Calculated properties

| Compound | Case | Functional | Remark | ⁶⁷Zn quadrupole coupling constant (C_Q) [MHz] |
|---|---|---|---|---|
| low-density amorphous InGaZnO4 (4.75 g/cm³) | Zn atom (bonded to 5 O; to 4 O without the defect; 2.60 Å from the defect) at interstitial H (charge -1; as a hydroxyl; nearest metals Zn at 2.6 Å, Zn at 2.6 Å, In at 2.7 Å, Ga at 2.8 Å and Ga at 3.1 Å) | HSE06 on r²SCAN geometries | such values missed their lab check; a learned potential made the glass; metals trap two of the electrons, and in HSE06 such forms are almost never as stable as charge +1 | 21.7 |